Mo1 Pt2 W1 (Pmm2); AM05; mean density of states in a window of roughly ±0.2 eV centred on EF 0.726 states/eV per atom; mean magnitude of the group velocity on the Fermi surface 3.661 10⁵ m/s
TiTa2Ru (I4/mmm); GAM; mean density of states in a window of roughly ±0.2 eV centred on EF 0.649 states/eV per atom
Al1 Ru2 (P-3m1), in the Cu2Al lattice; PBEsol; mean density of states in a window of roughly ±0.2 eV centred on EF 0.713 states/eV per atom; spin polarisation in the vicinity of the Fermi level 3.17 %; maximum atom-resolved spin moment 1.077 μB
Mo1 Nb5 (Cmmm), ε = -3.6% along [010], all other strain components zero; TM; mean density of states in a window of roughly ±0.2 eV centred on EF 1.172 states/eV per atom
A15 V3Ge; revTPSS; mean density of states in a window of roughly ±0.2 eV centred on EF 1.514 states/eV per atom
Ni2 Si2 Zr1 (I4/mmm), ε_biax = -2.25% in the (110) plane, all other strains zero; r2SCAN; mean density of states in a window of roughly ±0.2 eV centred on EF 0.521 states/eV per atom; strain energy 19.94 meV per atom; mean in-plane stress σ∥ (positive = tensile) -11.11 GPa
Al1 Mg1 Pt2 Sr1 (I-4m2), in the CaMgPt2Al lattice; PBEsol; mean density of states in a window of roughly ±0.2 eV centred on EF 0.386 states/eV per atom
Lu2S (P4/nmm); LAK; mean density of states in a window of roughly ±0.2 eV centred on EF 0.585 states/eV per atom
Pt3 Rh1 (P-6m2); r²SCAN+rVV10; mean density of states in a window of roughly ±0.2 eV centred on EF 1.801 states/eV per atom; mean magnitude of the group velocity on the Fermi surface 3.041 10⁵ m/s
InGa3PSb3 (P3m1); PBEsol; mean density of states in a window of roughly ±0.2 eV centred on EF 0.083 states/eV per atom; Voigt–Reuss–Hill shear modulus 27.54 GPa; Hill-averaged Young's modulus 70.33 GPa; stiffness matrix element C11 89.07 GPa; stiffness matrix element C12 37.02 GPa; stiffness matrix element C13 26.61 GPa
Al5 Ir1 Ni2 Ru2 (P4mm), -1.5% [100] uniaxial strain; r2SCAN; mean density of states in a window of roughly ±0.2 eV centred on EF 0.386 states/eV per atom; strain energy 2.219 meV per atom; uniaxial stress (tension positive) -3.716 GPa
C1 Hf1 N2 Zr2 (Immm); optB88-vdW; mean density of states in a window of roughly ±0.2 eV centred on EF 0.276 states/eV per atom
Rh3Sb (P63/mmc); r2SCAN; mean density of states in a window of roughly ±0.2 eV centred on EF 0.748 states/eV per atom
Sn2 Te5 Zn3 (C2/m); rev-vdW-DF2; mean density of states in a window of roughly ±0.2 eV centred on EF 0.265 states/eV per atom
Al2 Nb1 Pt1 (P4/mmm), ε = +1.5% along [001], all other strain components zero; HSE06; mean density of states in a window of roughly ±0.2 eV centred on EF 0.346 states/eV per atom; mean magnitude of the group velocity on the Fermi surface 5.368 10⁵ m/s
Si6 Ti1 Zr2 (C222); r2SCAN; mean density of states in a window of roughly ±0.2 eV centred on EF 0.406 states/eV per atom
Mo6B3C (Amm2), -1.5% biaxial strain in the (001) plane, other dimensions held; PBEsol; mean density of states in a window of roughly ±0.2 eV centred on EF 0.476 states/eV per atom; strain energy 11.97 meV per atom; mean in-plane stress σ∥ (positive = tensile) -12.03 GPa
B2 Rh3 Sc1 (P6/mmm); MS2; mean density of states in a window of roughly ±0.2 eV centred on EF 0.419 states/eV per atom
Sr2CuO2F2 (I4/mmm); PBEsol; mean density of states in a window of roughly ±0.2 eV centred on EF 0.102 states/eV per atom
Ag1 Au1 Mg2 (Fm-3m); r2SCAN; mean density of states in a window of roughly ±0.2 eV centred on EF 0.257 states/eV per atom; mean magnitude of the group velocity on the Fermi surface 13.35 10⁵ m/s; Voigt–Reuss–Hill shear modulus 34.12 GPa; Hill-averaged Young's modulus 90.11 GPa; stiffness matrix element C11 104.0 GPa; stiffness matrix element C12 73.60 GPa
Fe1 O1 Pd1 Te1 (P4/nmm), at p = 3 GPa; r2SCAN (remark: doubtful: this method may have relaxed the cell to another structure than the given one); mean density of states in a window of roughly ±0.2 eV centred on EF 0.447 states/eV per atom; spin polarisation in the vicinity of the Fermi level -29.58 %; maximum atom-resolved spin moment 3.804 μB
Al3 Ga1 (Cmmm); PBEsol+D3(BJ); mean density of states in a window of roughly ±0.2 eV centred on EF 0.381 states/eV per atom
Ge1 Pb3 (I-42d); LDA; mean density of states in a window of roughly ±0.2 eV centred on EF 0.160 states/eV per atom; Voigt–Reuss–Hill shear modulus 18.64 GPa; Hill-averaged Young's modulus 48.47 GPa; stiffness matrix element C11 57.26 GPa; stiffness matrix element C12 32.15 GPa; stiffness matrix element C13 31.99 GPa
Ir1 Sn1 Te4 (C2/m), +4.5% [001] uniaxial strain; HSE06; mean density of states in a window of roughly ±0.2 eV centred on EF 0.345 states/eV per atom; strain energy 16.62 meV per atom; uniaxial stress (tension positive) 4.230 GPa
Hf1 Mo1 Pt1 S6 (P3m1); r²SCAN+rVV10; mean density of states in a window of roughly ±0.2 eV centred on EF 0.167 states/eV per atom
Au1 Ga1 (P21/m), in the AuSn lattice; MS0; mean density of states in a window of roughly ±0.2 eV centred on EF 0.335 states/eV per atom; mean magnitude of the group velocity on the Fermi surface 9.654 10⁵ m/s
Bi1 O1 Te1 (I4/mmm); PBEsol; mean density of states in a window of roughly ±0.2 eV centred on EF 0.144 states/eV per atom; Voigt–Reuss–Hill shear modulus 14.31 GPa; Hill-averaged Young's modulus 40.20 GPa; stiffness matrix element C11 103.7 GPa; stiffness matrix element C12 69.98 GPa; stiffness matrix element C13 46.44 GPa
Sb3 Se2 (R-3m); HSE06; mean density of states in a window of roughly ±0.2 eV centred on EF 0.550 states/eV per atom
Ir1 Ti1 V2 (P42/mmc); r2SCAN; mean density of states in a window of roughly ±0.2 eV centred on EF 0.794 states/eV per atom
MgTiGa2 (P4/mmm), on the lattice of MgZrGa2; MS2; mean density of states in a window of roughly ±0.2 eV centred on EF 0.422 states/eV per atom; mean magnitude of the group velocity on the Fermi surface 5.081 10⁵ m/s
Al1 Ge2 La1 Pt1 (I4mm); AM05; mean density of states in a window of roughly ±0.2 eV centred on EF 0.374 states/eV per atom
marcasite-type nickel diarsenide; HSE03; mean density of states in a window of roughly ±0.2 eV centred on EF 0.310 states/eV per atom